DFT results

Nb<sub>6</sub>C<sub>2</sub>O<sub>3</sub>N (Cm) by PBEsol → polycrystalline longitudinal elastic wave velocity v<sub>l</sub> 7.595 km/s, aggregate shear-wave velocity V<sub>S</sub> 4.141 km/s, θ<sub>D</sub> from elastic constants 608.5 K
CaLiLuIn (F-43m) by SevenNet-l3i5 (machine-learned potential) → polycrystalline longitudinal elastic wave velocity v<sub>l</sub> 3.328 km/s, aggregate shear-wave velocity V<sub>S</sub> 1.658 km/s, θ<sub>D</sub> from elastic constants 186.0 K
IrMn<sub>2</sub>B<sub>2</sub> (Cmmm) by PBEsol → polycrystalline longitudinal elastic wave velocity v<sub>l</sub> 6.533 km/s, aggregate shear-wave velocity V<sub>S</sub> 3.720 km/s, θ<sub>D</sub> from elastic constants 584.4 K
Zn<sub>4</sub>SiGeO<sub>8</sub> (F-43m) by PBEsol → polycrystalline longitudinal elastic wave velocity v<sub>l</sub> 7.038 km/s, aggregate shear-wave velocity V<sub>S</sub> 3.485 km/s, θ<sub>D</sub> from elastic constants 540.6 K
GaAl<sub>3</sub>Zn<sub>4</sub>Y<sub>2</sub> (C222) by PBEsol → polycrystalline longitudinal elastic wave velocity v<sub>l</sub> 5.456 km/s, aggregate shear-wave velocity V<sub>S</sub> 3.193 km/s, θ<sub>D</sub> from elastic constants 404.2 K
Ti3CN2 (Cm) by PBEsol → polycrystalline longitudinal elastic wave velocity v<sub>l</sub> 8.972 km/s, aggregate shear-wave velocity V<sub>S</sub> 4.784 km/s, θ<sub>D</sub> from elastic constants 742.3 K
Al<sub>3</sub>PtTaTi (Amm2) by PBEsol → polycrystalline longitudinal elastic wave velocity v<sub>l</sub> 5.353 km/s, aggregate shear-wave velocity V<sub>S</sub> 2.862 km/s, θ<sub>D</sub> from elastic constants 382.5 K
Al<sub>2</sub>Y<sub>6</sub>C (Fm-3m) by SevenNet-l3i5 (machine-learned potential) → polycrystalline longitudinal elastic wave velocity v<sub>l</sub> 4.265 km/s, aggregate shear-wave velocity V<sub>S</sub> 2.030 km/s, θ<sub>D</sub> from elastic constants 231.6 K